compound & system & theory & largest shift of a host atom [Å] \\
\hline
orthorhombic lanthanum orthotantalate & neutral H interstitial defect, 24-atom supercell & GGA-PBEsol & 0.649 \\